Simulation summary

According to GGA-PBEsol, UAu2In (space group Fm-3m) has an intrinsic resistivity at 300 K of 75.0 micro-ohm cm.
According to GGA-PBEsol, YTiGe (space group #139) has an intrinsic resistivity at 300 K of 76.0 micro-ohm cm.
At the r²SCAN level, YbPb (space group P4/mmm) shows an intrinsic resistivity at 300 K of 15.0 micro-ohm cm.